First-principles data

| Compound | Space group | Method | Mean atomic volume [Å³/atom] |
|---|---|---|---|
| magnesium molybdenum oxide Mg$_{4}$Mo$_{3}$O$_{12}$ | Pnma | r2SCAN+U | 12.2 |